Computed values

Calculations on Be2PN3 in Cmc2_1 ([001] axis strained by +1.5%, remaining dimensions unchanged) with HISS yield a calculated Eg of 7.07 eV.